Computed values

crystal & symmetry & method & formation energy [eV per atom] \\
\hline
AuScS$_{2}$ & R$\bar{3}$m, No. 166 & DFT-HSE06 & -1.38 \\